First-principles data

crystal	case	functional	remark	result
bare Ta(110)	ordered monolayer of the thiol C7H8S (R-SH → RS* + ½ H2, R = benzyl), 3.72 molecules per nm², 2 per cell	rev-vdW-DF2	a ring has leant over, and binds through its carbons	average number of bonds between adsorbate and surface, Nb 8.5 per molecule; average distance from the adsorbate's C to the surface Ta atoms it is bonded to 2.39 angstrom; average distance from the adsorbate's S to the surface Ta atoms it is bonded to 2.63 angstrom
bare (10-10)-oriented AlN surface	ordered monolayer of the thiol C6HF5S (R-SH → RS* + H*, R = pentafluorophenyl, H* on a surface anion), 2.59 molecules per nm², 2 per cell	rev-vdW-DF2	-	average number of bonds between adsorbate and surface, Nb 2 per molecule; average distance from the adsorbate's F to the surface Al atoms it is bonded to 2.02 angstrom; average distance from the adsorbate's S to the surface Al atoms it is bonded to 2.31 angstrom